Computed values

We ran harmonic transition-state theory on optB88-vdW//rev-vdW-DF2 on the elementary step TiBr4(ads) + SiI3(ads) → TiBr3(ads) + SiBrI3(ads) on Si-terminated TiSi(210) (b < c < a axis setting) (remark: the same calculation in rev-vdW-DF2 missed its lab check on barriers; an adsorbate has partly split; close to its periodic image, so may depend on the cell's size) and found that its base-10 logarithm of the per-site forward rate constant in s⁻¹ at 200 °C and unit coverages is 0.5, its base-10 logarithm of the per-site forward rate constant in s⁻¹ at 300 °C and unit coverages is 2.6, its base-10 logarithm of the per-site forward rate constant in s⁻¹ at 400 °C and unit coverages is 4.0 and its log10 of the site-normalized backward rate constant in s⁻¹ at unit coverages, 300 °C is 5.8.